First-principles data

[DFT-PBEsol] VZr₂Hf₄Sb₂ in #38: bulk elastic modulus = 119 GPa
[r2SCAN+SOC] Ca₃Sr₂Ba₂ (1 0 0) surface in #2, film thickness 7.7 Å: density of electronic states g(E) within roughly 0.2 eV on either side of the Fermi level = 1.597 states/eV per atom
[DFT-r2SCAN] body-centered cubic Ta (3 1 1) surface, film thickness 4.5 Å: theoretical bandgap energy = 0.00 eV; vs measured: bulk Ta (Im-3m): band gap 0 eV (a metal, no gap)
[HSE06+D3(BJ)] Ga₃In₅TeSe₇ in #156: theoretical maximum gap around the Fermi energy = 0.723 eV, theoretical energy of the lowest unoccupied state relative to the highest occupied state = 0.723 eV
[r2SCAN+rVV10] h-Al₂Ti, manganese substitutional on aluminum (MnAl) (site 1 of 3), 1-in-24 replacement (remark: doubtful): net spin magnetisation per cell = 2.888 Bohr magnetons
[DFT-HSE06] rhombohedral Bi, substitutional lead dopant (PbBi), 1-in-32 replacement (remark: doubtful: it includes the strain energy of another functional's geometry): substitution energy E_sub = 0.33 eV
[DFT-HSE06] Pb₂SSe (1 0 1) surface in #141, film thickness 10.7 Å: average nearest-neighbor distance = 2.784 Å, film thickness measured between the outermost atomic centers = 9.474 Å, minimum atomic pair distance r_min = 2.712 Å
[optB88-vdW] Pt₃Co (1 1 1) surface in #221, film thickness 8.8 Å: net magnetic moment μ = 0.69 Bohr magnetons per atom
[TM] SnRh₂Y in #123, lead substitutional on tin (PbSn), 1-in-8 replacement (remark: doubtful: it includes the strain energy of another functional's geometry): substitution energy E_sub = 1.02 eV
[DFT (LDA)] Ni₄Y₂GeAs₃ in #115, cobalt substitutional on arsenic (CoAs) (5-fold site), with 16.7% cobalt: density of electronic states g(E) within roughly 0.4 eV on either side of the Fermi level = 0.693 states/eV per atom, spin polarization ratio near the Fermi energy = -17.67 %, net spin magnetisation per cell = 2.276 Bohr magnetons, maximum local spin moment = 1.426 Bohr magnetons
[DFT-r2SCAN] BiY₂SbO₈ (0 1 0) surface in #65, film thickness 3.6 Å: electron affinity χ = 5.19 eV
[DFT-PBEsol] Sn₄Fe in #124: formation energy from the elements = -0.03 eV atom⁻¹